Calculated properties

When monoclinic C₂H₅N₃O₃ (No. 9) (at p = 4 GPa) is calculated with HSE06+D3(BJ) (remark: doubtful), the conduction-band effective mass is 2.11 m₀.